Computed values

compound  symmetry  functional  result
FeCoNi  P3m1  PBE+D2  near-Fermi-level density of states (DOS, window half-width ≈ 0.2 eV) 1.188 states/eV per atom; mean carrier speed at the Fermi energy 2.526 10⁵ m/s; spin polarisation near the Fermi level -67.52 %; maximum local spin moment 2.426 μB
Sr$_2$SnTiO$_6$  Amm2  MACE-MPA-0 (machine-learned potential)  volume per atom 13.2 Å^3/atom